Simulation summary

1. HfGeSi2O8 (Cmm2), (010) surface, 9.5 Å film: HSE06 E_vac − E_CBM 3.73 eV